According to DFT (PBEsol), Ga3AlP3Sb (space group R3m) has a harmonic average of the effective mass of holes over crystal directions of 0.178 m₀, a shear modulus (VRH average) of 43.71 GPa, a Young's modulus (Voigt–Reuss–Hill average) of 109.6 GPa, a C11 of 140.6 GPa, a C12 of 46.50 GPa and a C13 of 36.67 GPa.
According to DFT (PBEsol), Fr4Br3I (space group Cmmm) (remark: doubtful) has a harmonic average of the effective mass of holes over crystal directions of 1.557 m₀.
At the SCAN+rVV10 level, AlGaInP3 (space group P3m1) shows a harmonic average of the effective mass of holes over crystal directions of 0.266 m₀.
At the DFT (LDA) level, O9PbSi4 (space group C2) (remark: doubtful) shows a harmonic average of the effective mass of holes over crystal directions of 2.509 m₀.
According to DFT (r2SCAN), MgCd3S2Se2 (space group R3m) has a harmonic average of the effective mass of holes over crystal directions of 0.417 m₀.
According to DFT (PBEsol), C7Hf3Si4 (space group R3m) (remark: doubtful) has a harmonic average of the effective mass of holes over crystal directions of 2.203 m₀.
According to DFT (r2SCAN), ordered ZnS0.25Se0.5Te0.25 (space group I-4) has a harmonic average of the effective mass of holes over crystal directions of 0.292 m₀, a shear modulus (VRH average) of 29.80 GPa, a Young's modulus (Voigt–Reuss–Hill average) of 77.27 GPa, a C11 of 88.50 GPa, a C12 of 50.88 GPa and a C13 of 50.91 GPa.
At the DFT (r2SCAN) level, KInSi2O6 (space group C2/c) (remark: doubtful) shows a harmonic average of the effective mass of holes over crystal directions of 2.892 m₀.
According to DFT (r2SCAN), CaFeOSe (space group P21) (remark: doubtful) has a harmonic average of the effective mass of holes over crystal directions of 5.947 m₀.
According to DFT (r2SCAN), AgCsF6FrGa (space group F-43m) (remark: doubtful) has a harmonic average of the effective mass of holes over crystal directions of 2.442 m₀.
At the DFT (r2SCAN) level, BGaLi2O4 (space group I-4) (remark: doubtful) shows a harmonic average of the effective mass of holes over crystal directions of 2.476 m₀.
According to DFT (PBEsol), BaSrH3Br (space group C2/m) has a harmonic average of the effective mass of holes over crystal directions of 0.311 m₀, a shear modulus (VRH average) of 20.90 GPa, a Young's modulus (Voigt–Reuss–Hill average) of 52.51 GPa, a max. Γ phonon freq. (computed cell) of 992.9 cm^-1, a ΔE_mix vs. P-3m1 Ba2H3Br and P-3m1 Sr2H3Br of 5.354 meV/atom and a Poisson's ratio (Hill) of 0.256.
According to AK13, ordered KNa0.5Li0.5Te0.25Se0.75 (space group Fmm2) (remark: doubtful) has a harmonic average of the effective mass of holes over crystal directions of 2.001 m₀.
At the DFT (PBEsol) level, ordered Mg0.75Zn0.25Se0.5Te0.5 (space group Amm2) (remark: doubtful) shows a harmonic average of the effective mass of holes over crystal directions of 0.356 m₀.
According to HSE06+D3(BJ), ordered HgBr0.25Cl1.25I0.5 (space group Fmm2) (remark: doubtful: it relaxed to a cell whose proportions differ from the given one's by over 8%) has a harmonic average of the effective mass of holes over crystal directions of 1.350 m₀, a max. Γ phonon freq. (computed cell) of 264.3 cm^-1 and a ΔE_mix vs. Pmm2 Hg2Br3I and Pmm2 Hg2Cl3I of 3.084 meV/atom.
At the DFT (LDA) level, CdCu2SeSiTe3 (space group Cm) shows a harmonic average of the effective mass of holes over crystal directions of 0.136 m₀, a shear modulus (VRH average) of 25.08 GPa, a Young's modulus (Voigt–Reuss–Hill average) of 66.37 GPa, a Poisson's ratio (Hill) of 0.323 and a longitudinal sound velocity v_l (polycrystalline) of 4.028 km s⁻¹.
According to rVV10, AlBiIS4Sb (space group Cm) has a harmonic average of the effective mass of holes over crystal directions of 0.791 m₀, a shear modulus (VRH average) of 18.55 GPa, a Young's modulus (Voigt–Reuss–Hill average) of 46.38 GPa and a Poisson's ratio (Hill) of 0.250.
At the DFT (r2SCAN) level, FrI3Zn (space group P63/mmc) (remark: doubtful) shows a harmonic average of the effective mass of holes over crystal directions of 1.057 m₀.
At the DFT (r2SCAN) level, Cd2Cs2S4Sr (space group C2/m) shows a harmonic average of the effective mass of holes over crystal directions of 1.061 m₀.
At the r2SCAN+D3(BJ) level, GePbS6Se2Zr2 (space group Cm) shows a harmonic average of the effective mass of holes over crystal directions of 0.440 m₀ and a max. Γ phonon freq. (computed cell) of 532.3 cm^-1.
At the PBEsol+D3(BJ) level, ordered Cs1.5Rb0.5Se (space group P-4m2) shows a harmonic average of the effective mass of holes over crystal directions of 2.004 m₀.
At the DFT (r2SCAN) level, As2B2BaO7 (space group R32) shows a harmonic average of the effective mass of holes over crystal directions of 1.433 m₀, a shear modulus (VRH average) of 48.28 GPa, a Young's modulus (Voigt–Reuss–Hill average) of 123.8 GPa, a C11 of 234.3 GPa and a C12 of 67.19 GPa.
According to rVV10, Br4I2MgTh (space group C2/m) has a harmonic average of the effective mass of holes over crystal directions of 1.581 m₀, a max. Γ phonon freq. (computed cell) of 271.6 cm^-1 and a ΔE_mix vs. P-31m MgThI6 and P-31m MgThBr6 of 3.386 meV/atom.
At the r2SCAN+D3(BJ) level, ordered TlGaS1.5Te0.5 (space group P3m1) shows a harmonic average of the effective mass of holes over crystal directions of 0.319 m₀.
At the vdW-DF2 level, Ba2FHI2 (space group P-4m2) shows a harmonic average of the effective mass of holes over crystal directions of 1.825 m₀, a shear modulus (VRH average) of 13.78 GPa, a Young's modulus (Voigt–Reuss–Hill average) of 35.17 GPa, a C11 of 50.99 GPa and a C12 of 20.41 GPa.
At the MS-PBEl level, CsF6HfK (space group P312) (remark: doubtful) shows a harmonic average of the effective mass of holes over crystal directions of 5.393 m₀.
According to TASK, YGaF6 (space group Fm-3m) (remark: doubtful) has a harmonic average of the effective mass of holes over crystal directions of 4.322 m₀.
At the r2SCAN+D3(BJ)-ATM level, Ba2Br5SbSr2 (space group Immm) shows a harmonic average of the effective mass of holes over crystal directions of 0.648 m₀ and a max. Γ phonon freq. (computed cell) of 145.7 cm^-1.
At the hybrid DFT (HSE06) level, AuGaTe2 (space group I-42d) (remark: doubtful: the gap is so narrow that the bands may be inverted) shows a harmonic average of the effective mass of holes over crystal directions of 0.060 m₀.
According to DFT (r2SCAN), Cs2TeO4 (space group I-42m) (remark: doubtful) has a harmonic average of the effective mass of holes over crystal directions of 8.066 m₀.
At the DFT (PBEsol) level, barium tetrafluorostannate (space group P4/mmm) shows a harmonic average of the effective mass of holes over crystal directions of 1.916 m₀, a shear modulus (VRH average) of 23.00 GPa, a Young's modulus (Voigt–Reuss–Hill average) of 62.23 GPa, a C11 of 103.8 GPa and a C12 of 54.83 GPa.
At the DFT (PBEsol) level, BeCdSe2 (space group I-42d) shows a harmonic average of the effective mass of holes over crystal directions of 0.353 m₀, a shear modulus (VRH average) of 29.01 GPa, a Young's modulus (Voigt–Reuss–Hill average) of 75.63 GPa, a C11 of 95.41 GPa and a C12 of 52.85 GPa.